Calculated properties

orthorhombic VAlSr$_2$O$_5$ (space group Ima2, orthorhombic) by r2SCAN+U → electron band mass 1.10 m₀